Simulation summary

* the reaction CCHCHCHCCH2CH2CO* → CCHCHCHCCHCH2CO* + H* on Rh(111): harmonic transition-state theory on RPBE//rev-vdW-DF2 log10 of the forward rate constant in s⁻¹ (200 °C) 5.3, log10 of the forward rate constant in s⁻¹ (300 °C) 6.7, log10 of the forward rate constant in s⁻¹ (400 °C) 7.7, log10 of the backward rate constant in s⁻¹ (300 °C, per site at unit coverages) 6.4